{"formula": "CsNaLiSb", "sg": "R3m, no. 160", "xc": "GGA-PBEsol", "remark": "doubtful: the gap is so narrow that the bands may be inverted", "electron effective mass [m₀]": 0.11}
{"formula": "TlCu2InCl6", "sg": "R-3, no. 148", "xc": "GGA-PBEsol", "electron effective mass [m₀]": 0.39}
{"formula": "MgScIrGe", "sg": "F-43m, no. 216", "xc": "GGA-PBEsol", "remark": "doubtful", "electron effective mass [m₀]": 0.24}
{"formula": "Cd3ZnS3Te", "sg": "R3m, no. 160", "xc": "r²SCAN+rVV10", "electron effective mass [m₀]": 0.14}
{"formula": "Ba3SeO6", "sg": "R-3, no. 148", "xc": "TM", "electron effective mass [m₀]": 0.60}
{"formula": "InGaBr6", "sg": "C2, no. 5", "xc": "mTASK", "electron effective mass [m₀]": 1.56}
{"formula": "GeSi3C3Sn", "sg": "Cm", "xc": "r²SCAN+SOC", "remark": "doubtful: the gap is so narrow that the bands may be inverted", "electron effective mass [m₀]": 0.23}
{"formula": "CdHg3SSe2Te", "sg": "Cm, no. 8", "xc": "HSE", "electron effective mass [m₀]": 0.03}
{"formula": "Ba2CdTeO6", "sg": "R-3, no. 148", "xc": "r²SCAN+D3(BJ)-ATM", "electron effective mass [m₀]": 0.28}
{"formula": "Mg2SiGeP4", "sg": "I-4, no. 82", "xc": "r²SCAN+rVV10", "electron effective mass [m₀]": 0.38}
{"formula": "KHSe", "sg": "R3m, no. 160", "xc": "GGA-PBEsol", "electron effective mass [m₀]": 0.31}
{"formula": "PbVAsO6", "sg": "P312", "xc": "TASK", "remark": "doubtful", "electron effective mass [m₀]": 1.54}
{"formula": "ScCu2GaO4", "sg": "P-3m1, no. 164", "xc": "rev-vdW-DF2", "electron effective mass [m₀]": 0.47}
{"formula": "LiAgLuBiTe4", "sg": "P2/m, no. 10", "xc": "HLE16", "electron effective mass [m₀]": 0.19}
{"formula": "Bi4SSe5", "sg": "C2/m", "xc": "vdW-DF", "remark": "doubtful: the gap is so narrow that the bands may be inverted", "electron effective mass [m₀]": 0.18}
{"formula": "NaKSeS", "sg": "P3m1, no. 156", "xc": "DFT-LDA", "electron effective mass [m₀]": 0.27}
{"formula": "Ca4Te3O", "sg": "Pm-3m, no. 221", "xc": "GGA-PBEsol", "electron effective mass [m₀]": 0.33}
{"formula": "YZr2NbO8", "sg": "I-4", "xc": "r²SCAN", "electron effective mass [m₀]": 2.05}
{"formula": "Ba2SiF8", "sg": "C2/m", "xc": "GGA-PBEsol", "electron effective mass [m₀]": 0.58}
{"formula": "Ba2CuO2F", "sg": "R-3m, no. 166", "xc": "r²SCAN", "electron effective mass [m₀]": 1.16}
{"formula": "InGa3Te3Se", "sg": "P3m1, no. 156", "xc": "HLE17", "electron effective mass [m₀]": 0.14}
{"formula": "Fr2NbSeI5", "sg": "I4mm, no. 107", "xc": "r²SCAN+D3(BJ)-ATM", "electron effective mass [m₀]": 0.99}
{"formula": "Ag2AsGaO4", "sg": "P-3m1", "xc": "WC", "electron effective mass [m₀]": 0.46}
{"formula": "SrB2Se4", "sg": "Cccm", "xc": "r²SCAN", "electron effective mass [m₀]": 0.52}